formula, space group, functional, result
Cr₃GaC, Pm-3m, DFT (r2SCAN), reflectivity (450 nm) 49 %; reflectivity (550 nm) 51 %; reflectivity (633 nm) 50 %; reflectivity (650 nm) 51 %
TiW2Cr, F-43m, DFT (r2SCAN), interband part of Im ε(ω) at a photon energy of 0.5 eV 65; interband part of Im ε(ω) at a photon energy of 0.75 eV 45; interband part of Im ε(ω) at a photon energy of 1 eV 42; interband part of Im ε(ω) at a photon energy of 1.25 eV 32; interband part of Im ε(ω) at a photon energy of 1.5 eV 27; interband part of Im ε(ω) at a photon energy of 2 eV 26
Cu2InAlSe2S2, P1, DFT (r2SCAN), electron band mass 0.17 m0
Mn₂VSe₄, C2/m, DFT (r2SCAN), mean Bader atomic volume of manganese 11.7 Å^3; mean Bader atomic volume of vanadium 11.0 Å^3; mean Bader atomic volume of selenium 27.2 Å^3
SrLaCuSi3, Fmmm, DFT (r2SCAN), ρ × λ (worst axis) 45.1 ×10⁻¹⁶ Ω m²
NdFeSi, P4/nmm, DFT (r2SCAN), N_5d(E_F) of Nd in states/(eV·Nd atom) 0.91; N_3d(E_F) of Fe in states/(eV·Fe atom) 0.81; N_3p(E_F) of Si in states/(eV·Si atom) 0.12
Pd2PtSe6, C2/m, hybrid DFT (HSE06), theoretical bandgap energy 0.1 eV
TlNpH₂Br₈, P-1, r²SCAN+rVV10, electron band mass 24.00 m0
Ti₃Mn₂Ga₃, P-62m, DFT (r2SCAN), Ga 4p orbital occupancy per atom 2.4; occupied Ga 4p band centre relative to E_F -3.10 eV
Ti₈MoAl₂, C2/m, DFT (r2SCAN), nearest-neighbour Ti–Mo distance 2.69 Å; minimum Ti–Ti interatomic distance 2.71 Å; nearest-neighbour Ti–Al distance 2.76 Å
Au4In3Sb3, P3m1, DFT (r2SCAN), interband part of Im ε(ω) at a photon energy of 0.5 eV 157; interband part of Im ε(ω) at a photon energy of 0.75 eV 91; interband part of Im ε(ω) at a photon energy of 1 eV 65; interband part of Im ε(ω) at a photon energy of 1.25 eV 48; interband part of Im ε(ω) at a photon energy of 1.5 eV 38; interband part of Im ε(ω) at a photon energy of 2 eV 24
CmHSe, P-6m2, hybrid DFT (HSE06), theoretical bandgap energy 2.2 eV